DFT results

baddeleyite (zirconia), O_3c site | PBEsol | shortest O–O distance from this O site: 2.54 angstrom | O–O stretching force constant for the nearest O neighbor: 4.3 eV/Å² | 2nd shortest O–O distance from this O site: 2.58 angstrom | spring constant for stretching between oxygen and the 2nd closest oxygen atom: 4.3 eV/Å²